Simulation summary

With DFT (PBEsol), we obtain for Cu2SiSe3 (Cm) (Cm order) a density of states within about 0.4 eV of the Fermi level of 0.295 states/eV per atom and an energy relative to the Cc order of 89.29 meV/atom. With HSE06 hybrid DFT, we obtain for AuAgMo16 (C2/m, #12) (+1.6% strain along [100], no Poisson relaxation) a density of states within about 0.4 eV of the Fermi level of 0.667 states/eV per atom. With optB88-vdW, we obtain for ordered ZrSi1.25Ge0.75 (Cm, #8) a density of states within about 0.4 eV of the Fermi level of 0.306 states/eV per atom. Calculations on PdCo2Fe4Mn (I4/mmm, #139) with HSE06 hybrid DFT yield a density of states within about 0.4 eV of the Fermi level of 0.363 states/eV per atom, a spin polarisation near the Fermi level of -28.66 % and a largest spin moment on one atom of 3.607 μB. Calculations on Pt15Mn (Pm-3m, #221) with r2SCAN meta-GGA yield a density of states within about 0.4 eV of the Fermi level of 0.900 states/eV per atom, a spin polarisation near the Fermi level of 4.11 % and a largest spin moment on one atom of 4.054 μB. With DFT-LDA, we obtain for VTa2ZrS8 (P2/m, #10) a density of states within about 0.4 eV of the Fermi level of 0.497 states/eV per atom, a spin polarisation near the Fermi level of 24.92 % and a largest spin moment on one atom of 1.247 μB. Calculations on NiPt2Zr3 (P21/m, #11) with TM yield a density of states within about 0.4 eV of the Fermi level of 0.756 states/eV per atom. Calculations on Sn4Ag3Co5Zr4 (P-43m, #215) with DFT (PBEsol) yield a density of states within about 0.4 eV of the Fermi level of 0.571 states/eV per atom, a spin polarisation near the Fermi level of -27.92 %, a shear modulus (Hill average) of 33.62 GPa, a Young's modulus (Hill average) of 93.93 GPa, an elastic constant C11 of 169.4 GPa and an elastic constant C12 of 142.7 GPa. With rev-vdW-DF2, we obtain for Sn3Hf2Te10 (P-3m1, #164) (+1% isotropic strain within the (0001) plane) a density of states within about 0.4 eV of the Fermi level of 0.455 states/eV per atom, an energy relative to the unstrained cell of 0.959 meV/atom and a mean in-plane stress, positive in tension of 0.594 GPa. With DFT (PBEsol), we obtain for Pd12NbZrSb2 (I4/mmm, #139) a density of states within about 0.4 eV of the Fermi level of 0.494 states/eV per atom, a shear modulus (Hill average) of 68.37 GPa, a Young's modulus (Hill average) of 183.0 GPa, an elastic constant C11 of 248.0 GPa, an elastic constant C12 of 156.5 GPa and an elastic constant C13 of 156.3 GPa. Calculations on ordered Hf0.25Zr0.5Ti0.25Te2 (P2/m, #10) with r2SCAN+D3(BJ) yield a density of states within about 0.4 eV of the Fermi level of 0.325 states/eV per atom, a shear modulus (Hill average) of 21.05 GPa, a Young's modulus (Hill average) of 50.53 GPa and a Poisson's ratio (Hill average) of 0.200. With r2SCAN meta-GGA, we obtain for TiTaSi4 (P2/c, #13) a density of states within about 0.4 eV of the Fermi level of 0.270 states/eV per atom. Calculations on Pd3AgCu4In4 (P3m1) with r2SCAN meta-GGA yield a density of states within about 0.4 eV of the Fermi level of 0.314 states/eV per atom. With r2SCAN meta-GGA, we obtain for Pd9ScMg2 (R-3m, #166) (at 4 GPa) a density of states within about 0.4 eV of the Fermi level of 0.596 states/eV per atom. With DFT-LDA, we obtain for GePb8C3 (P3m1, #156) a density of states within about 0.4 eV of the Fermi level of 0.434 states/eV per atom. Calculations on Fe2Pb2NaN3 (C2/c, #15) with DFT (PBEsol) yield a density of states within about 0.4 eV of the Fermi level of 0.454 states/eV per atom.